DFT (PBE) run on NiCo2Fe3 in Cmmm, #65, under biaxial strain of +3% in the (001) plane, other dimensions fixed finished: DOS near EF (about ±0.2 eV) = 1.087 states/eV per atom, electron spin polarization in an energy window around EF = -72.19 %, maximum local spin moment = 2.833 μ_B, average in-plane stress (tensile positive) = 9.387 GPa
DFT (PBEsol) run on HfZrS4 in P4/nbm (remark: without LO-TO splitting) finished: highest-frequency Γ mode without LO–TO splitting = 385 1/cm
DFT (PBE) run on PbSiCSn in P3m1, #156 (remark: doubtful) finished: DOS near EF (about ±0.2 eV) = 0.310 states/eV per atom
DFT (PBE) run on Sb2Se3, nanosheet finished: lattice constant a = 4.036 Å, lattice parameter b = 10.47 Å, avg. NN distance rNN = 2.699 Å, thickness between the outermost atoms = 5.887 Å, shortest bond length from Sb to its first coordination sphere = 2.611 Å, longest Sb–X distance (X = first-shell neighbor) = 3.095 Å
LAK run on MoTi in Pm-3m, #221 finished: enthalpy of formation = 0.0 eV per atom
DFT (LDA) run on B2NP in R3m, #160 (remark: doubtful: it includes the strain energy of another functional's geometry) finished: enthalpy of formation = -0.5 eV per atom
DFT (PBE) run on Pd2CoNb3Ge3 in Amm2, #38 finished: volume = 16 Å3/atom
DFT (PBEsol) run on In2S3 in Cc, #9 finished: calculated lowest direct bandgap = 1.528 eV; vs expt.: In2S3 (β, tetragonal, spinel type, I41/amd): smallest direct gap = 2.03 eV